Within a fit to the RPA's screening (on r2SCAN's bands), AlBe3AgTe5 [P1] is found to have a reciprocal screening length of 1.19 Å⁻¹.
MgNa2Si [P4/nmm] was studied in r2SCAN+rVV10, where its highest principal lattice thermal conductivity (LTC) at 300 K from an r2SCAN phonon BTE calculation equals 2.14 W m-1 K-1.
Within HSE06, Be7MgO8 [P3m1] (temperature: 300, grain: 20) is found to have a lattice thermal conductivity along the most conductive direction at 300 K from the Boltzmann transport equation with HSE06 of 90.74 W m-1 K-1, a κL,avg (300 K, isotopically pure, BTE, HSE06) of 71.19 W m-1 K-1, a 4ph share of the total scattering rate of heat-carrying phonons at 300 K (HSE06 phonon BTE) of 6.0 %, a phonon mean-free-path at a normalised accumulated thermal conductivity of 0.5 at 300 K (Peierls–Boltzmann equation, HSE06) of 35.7 nm, a lattice thermal conductivity κa at 300 K (Boltzmann transport, HSE06 hybrid functional) of 90.74 W m-1 K-1 and a BTE-calculated LTC along the b axis at 300 K using HSE06 of 90.74 W m-1 K-1.
Within r2SCAN, KBa4Be4Nb2O18B4ICl2 [P42nm] is found to have a formation energy per atom of -2.85 eV per atom.
Within r2SCAN+U, MoCrF6 [R-3] is found to have a largest atomic magnetic moment of 2.38 μB, a μ0M of 0.00 T and an E(lowest non-FM order) − E(FM) of -8 meV per magnetic atom.
Within HSE06, Ru2SrH6 [Fd-3m] is found to have a formation energy per atom of -0.40 eV per atom.
Within r2SCAN, SnIn2CdP4 [I-42m] is found to have a ρ of 4.73 g/cm3, a decomposition energy ΔEd (compound minus competing phases) of 1 meV atom⁻¹ and a crystal binding energy relative to isolated atoms of 3.11 eV per atom.
CoNiAgO4 [Pna21] (temperature: 300) was studied in HSE06, where its HSE06 lattice thermal conductivity κ_lat in the c direction at 300 K from the phonon Boltzmann equation equals 8.23 W m-1 K-1.